compound, functional, remark, result
tetragonal SnO2 (101)/monoclinic Bi2O3 (010) junction, r²SCAN+rVV10, -, interfacial work of separation 1.08 J m-2; smallest cross-interface atomic separation 1.97 Å; interfacial dipole energy 1.37 eV
BiOBr bilayer, r²SCAN+rVV10, -, work of adhesion 0.308 J m-2; interlayer shear stiffness 25.3 GPa/nm; interlayer gap measured between outermost atom centers 2.599 Å
cubic LaCd (110)/cubic Dy2O3 (110) junction, r²SCAN+rVV10, this method failed a lab check: work of separation, interfacial work of separation 2.02 J m-2
orthorhombic YF3 (010)/orthorhombic SnS (100) junction, r²SCAN+rVV10, -, interfacial work of separation 0.27 J m-2; smallest cross-interface atomic separation 2.89 Å; interfacial dipole energy 0.08 eV
R-3m Pt2Te3(0001) on Fm-3m K2Pt(111), r²SCAN+rVV10, this method failed a lab check: work of separation, interfacial work of separation 0.33 J m-2
tetragonal TiAl (101)/cubic NiAl (110) junction, r²SCAN+rVV10, -, interfacial work of separation 3.28 J m-2; smallest cross-interface atomic separation 2.36 Å; CPD -0.54 eV
hexagonal Ti (0001)/β-Ba2TiO4 (10-1) junction, r²SCAN+rVV10, this method failed a lab check: work of separation, interfacial work of separation 2.15 J m-2
trigonal Ag2F (10-10)/tetragonal Zr3GeO8 (101) junction, r²SCAN+rVV10, this method failed a lab check: work of separation, interfacial work of separation 1.69 J m-2
Pm-3m NdHg(100) on I-42m Cu2ZnSiTe4(001), r²SCAN+rVV10, this method failed a lab check: work of separation, interfacial work of separation 2.33 J m-2
Ag(111) on ReB2(11−20) (rhenium diboride structure), r²SCAN+rVV10, -, interfacial work of separation 2.77 J m-2; work of adhesion (capped at twice the metal surface energy) 2.48 J m-2; contact angle θ 0 °; interface spacing 2.11 Å
ZrSi2-type HfGe2 (001)/tetragonal Y2BiO2 (101) junction, r²SCAN+rVV10, -, interfacial work of separation 1.36 J m-2; smallest cross-interface atomic separation 2.02 Å; CPD 2.22 eV
orthorhombic LaAsTe (100)/aragonite-type NdBO3 (100) junction, r²SCAN+rVV10, -, interfacial work of separation 0.91 J m-2; smallest cross-interface atomic separation 2.34 Å; interfacial dipole energy 0.22 eV
P-6m2 MoP(10-10) on P213 RuSi(100), r²SCAN+rVV10, this method failed a lab check: work of separation, interfacial work of separation 3.54 J m-2
Pm-3m RuAl(100) on Fm-3m Li2S(111), r²SCAN+rVV10, this method failed a lab check: work of separation, interfacial work of separation 1.31 J m-2
Fe (110)/Nb2O5 (100) (B-type pentoxide structure), r²SCAN+rVV10, this method failed a lab check: a work of adhesion's change between two substrates, interfacial work of separation 1.93 J m-2; work of adhesion (capped at twice the metal surface energy) 1.93 J m-2; contact angle θ 109 °
Sr (001)/Y-ended YB2 (0001) (aluminium diboride structure), r²SCAN+rVV10, -, interfacial work of separation 1.07 J m-2; work of adhesion (capped at twice the metal surface energy) 0.84 J m-2; contact angle θ 0 °; interface spacing 3.49 Å
Ce (001)/TiO2-ended BaTiO3 (001) (cubic perovskite structure), r²SCAN+rVV10, this method failed its lab check, interfacial work of separation 2.76 J m-2; work of adhesion (capped at twice the metal surface energy) 2.76 J m-2; contact angle θ 28 °
Cu (001)/OsO2 (101) (rutile structure), r²SCAN+rVV10, -, interfacial work of separation 1.99 J m-2; work of adhesion (capped at twice the metal surface energy) 1.99 J m-2; contact angle θ 91 °; interface spacing 1.64 Å
Fe (110)/YF3 (010) (β-YF3 structure), r²SCAN+rVV10, this method failed a lab check: a work of adhesion's change between two substrates, interfacial work of separation 0.51 J m-2; work of adhesion (capped at twice the metal surface energy) 0.51 J m-2; contact angle θ 145 °
"cubic GaSb (110)/cubic InAs (110) junction, lattice match 2", r²SCAN+rVV10, -, interfacial work of separation 0.80 J m-2; min. cross-interface atomic distance 2.49 Å; dipole at the interface 0.03 eV
Fm-3m Ir(110) on F-43m BAs(110), r²SCAN+rVV10, this method failed a lab check: work of separation, interfacial work of separation 4.14 J m-2
α-Ge3N4 (10-10)/orthorhombic Sr2Ta2O7 (010) junction, r²SCAN+rVV10, -, interfacial work of separation 1.86 J m-2; smallest cross-interface atomic separation 1.82 Å; interfacial dipole energy 1.96 eV
cubic CrN (100)/tetragonal NiF2 (101) junction, r²SCAN+rVV10, -, interfacial work of separation 1.41 J m-2; smallest cross-interface atomic separation 1.99 Å; interfacial dipole energy -0.74 eV
fcc Au (111)/α-Bi2Ti4O11 (201) junction, r²SCAN+rVV10, this method failed a lab check: work of separation, interfacial work of separation 0.63 J m-2